Calculated properties

| Formula | Space group | Case | Functional | Theoretical band gap [eV] | experimental value |
|---|---|---|---|---|---|
| As1 N3 O2 Si4 | P1 | P1 ordering, 54% unlike pairs | HSE06 | 4.38 | - |
| Co7 Fe2 Pt3 | Cm | (001) biaxial strain, ε_∥ = -3%, ε_⊥ = 0 | HSE06 | 0.00 | - |
| ordered Al0.25Ga0.75Te0.25Se0.25S0.5 | P1 | - | LDA | 0.95 | - |
| Cd1 Pb2 Sn1 Te4 | R3m | [0001] axis strained uniaxially by -0.5% | TPSS | 0.33 | - |
| MgGa2GeO6 | R3 | - | HSE06 | 4.93 | - |
| K1 O2 Sm1 | R-3m | - | MS-PBEl | 0.00 | - |
| As1 Se1 | P21/c | at a pressure of 2 GPa | rev-vdW-DF2 | 0.50 | As1 Se1 (amorphous) at ambient pressure: optical gap 1.55 eV (298 K, glass; edge at 15% transmission, 0.178 cm thick (absorption about 8 cm-1), optical transmission) |
| CaSi2O5 | C2/c | on the lattice of CaGe2O5 | mBJ | 5.33 | - |
| alpha-MoO3 | Pnma | +1.6% biaxial strain in the (100) plane | HSE06 | 3.46 | unstrained MoO3 (Pnma): optical gap 3.0 eV (optical absorption) |
| Br1 C7 F4 N1 | Pna21 | at a pressure of 2 GPa | revM11 | 9.18 | - |
| UCo4Pb | F-43m | - | PBEsol | 0.00 | - |
| C8H8N4O2 | P21/c | at a pressure of 2 GPa | r²SCAN+D3(BJ)-ATM | 4.56 | - |
| Cu1 P1 Pd1 Te2 | Cmc21 | - | HSE06 | 0.00 | - |
| C1 Mn1 Nb1 | P-62m | - | rSCAN | 0.00 | - |
| O8 Sn1 Sr4 W1 | P4/mmm | - | r2SCAN | 0.00 | - |
| B2 O6 Pt1 Sr1 | R-3 | - | LAK | 2.78 | - |